Calculated properties

With r²SCAN+rVV10, we obtain for Ba₄In₂Te₂Se₅ in P4/mbm a volume of 32 Å³/atom.

With DFT (r2SCAN), we obtain for Na₄RhH₄ in I4/m a volume of 13 Å³/atom.

With DFT (r2SCAN), we obtain for TlInN in P-3m1 (no spin) a volume of 22 Å³/atom.

With DFT (r2SCAN), we obtain for Mo₃AlGe₅ in C2 a volume of 15 Å³/atom.

Calculations on CsGeSe₂ in C2/m with r²SCAN+rVV10 yield a volume of 35 Å³/atom.

With r²SCANh, we obtain for CsSnBi in C222₁ a volume of 44 Å³/atom.

With hybrid DFT (HSE06), we obtain for Zr₄O₅N₂ in I4cm a volume of 12 Å³/atom.

Calculations on PtInTe in Pbca with r²SCAN+rVV10 yield a volume of 23 Å³/atom.